Simulation summary

Q: What does r²SCAN+rVV10 give for the reaction CH3* + H* → CH4(g) (recombinative desorption) at the two atoms of one dimer (Ge-CH3 and Ge-H) on silicon (001)-2x1 passivated with chlorine except at the sites involved (periodic cell with a 2.36 nm² cross section) (remark: not checked against measurements)?
A: The E(separated products) − E(initial state) is 1.28 eV, the reaction energy (to the adsorbed products, before desorption) is 1.05 eV and the ΔE_des (gaseous product) is 0.23 eV.